compound & space group & case & functional & remark & substitution energy [eV] \\
\hline
AlIn$_3$P$_2$Sb$_2$ & Pm, monoclinic & Se incorporated on the P sublattice (next to 1 Al and 3 In), 1/8 substitution & PBEsol & - & 0.18 \\
AgTe3I & Pmna & As substituting for Te (3-fold site), 1 in 24 & rVV10 & doubtful: it includes the strain energy of another functional's geometry & 0.60 \\
CdC$_4$N$_2$H$_4$Cl$_2$ & C2/m, monoclinic & Te incorporated on the Cl sublattice, 1/4 substitution & PBEsol+D3 & doubtful: it includes the strain energy of another functional's geometry & 3.35 \\
As$_3$Ga$_3$InP & Pmm2, orthorhombic & Be incorporated on the Ga sublattice (next to 3 As and 1 P), 1/12 substitution & SCAN+rVV10 & doubtful: it includes the strain energy of another functional's geometry & 0.57 \\
β-MoSi2 & P6222 & Ti substituting for Si, 1 in 18 & r2SCAN & - & 0.37 \\
AuZn$_2$Zr & F$\bar{4}$3m, cubic & Al incorporated on the Zn sublattice (next to 4 Au and 4 Zn), 1/16 substitution & PBEsol & - & -0.07 \\
Ti6CSb & R-3 & Pb substituting for Sb, 1 in 4 & r2SCAN & - & 1.17 \\
Ga$_2$In$_2$PSb$_3$ & Amm2, orthorhombic & Si incorporated on the Ga sublattice (next to 4 Sb), 1/8 substitution & optB88-vdW & doubtful: it includes the strain energy of another functional's geometry & 0.78 \\
Ga$_6$LaSc & P4/mmm, tetragonal & Sn incorporated on the Ga sublattice (next to 8 Ga and 4 La), 1/24 substitution & PET-OMat-S (machine-learned potential) & - & 0.05 \\
C$_4$TiVZr$_2$ & R3m, rhombohedral & W incorporated on the vanadium sublattice, 1/4 substitution & PET-OMat-S (machine-learned potential) & - & 0.31 \\
As$_5$Ga$_7$Sb$_2$ & Cm, monoclinic & Si incorporated on the Sb sublattice (site 1 of 2), 1/6 substitution & SG4 & - & 0.32 \\
CsH2I & Pmmn & S substituting for I, 1 in 8 & SevenNet-0+D3(BJ) (machine-learned potential) & - & 2.33 \\